Calculated properties

A surface Mo atom (bonded to 10 Mo, and to Cl of the adsorbate; level with the adsorbate-free surface's top heavy atom; one of 3 alike) beside the adsorbed product of the step SiH2Cl2 → SiH2Cl* + Cl* on Mo(110) (clean surface) (adsorption density 0.89 nm⁻²) was studied in r²SCAN ΔSCF on r²SCAN+rVV10 geometries (remark: its lab check passed, but had no case like this; the product may have lower forms), where its binding energy E$_b$ of the molybdenum 3d5/2 level with respect to the Fermi energy after calibration to one experimental line equals 227.76 eV, its Mo 3d5/2 BE shift from the substrate signal equals -0.13 eV, its initial-state term of ΔE$_B$(Mo 3d5/2) relative to the substrate line equals 0.02 eV and its screening component of the substrate-referenced molybdenum 3d5/2 binding-energy shift equals -0.15 eV.